Computed values

When RbSrGa(PO4)2 (space group C222, No. 21) is calculated with DFT (r2SCAN), the heat of formation is -2.6 eV per atom.
We ran DFT (r2SCAN) on Cs2NaGdHF5 (space group Amm2, No. 38) and found that its mean atomic volume is 19 Å³/atom.
When BaTa2O6 (space group Fm-3m, No. 225) is calculated with hybrid DFT (HSE06), the heat of formation is -3.0 eV per atom.
We ran r²SCANh on Ca8PtGe15O40 (space group Pm, No. 6) and found that its heat of formation is -2.2 eV per atom.
When TiRh3Zn2 (space group P4/nmm) is calculated with DFT (r2SCAN), the incompressibility is 207 GPa.
We ran HSE06 with spin-orbit coupling where it matters, averaged at 300 K, over all directions on MgZnBe2Se4 (space group I-4) and found that its average hole effective mass (HSE06) is 0.74 m_0.
When Cu6PtO8 (space group Immm, No. 71) is calculated with r²SCAN+U, the calculated density is 6.77 g/cm³, the energy above the lowest-energy combination of other phases is 73 meV atom⁻¹ and the Fermi-level density of states is 0.17 per eV per atom.
We ran DFT (r2SCAN) on Sc33GeN31 (space group P4mm, No. 99) and found that its heat of formation is -2.1 eV per atom.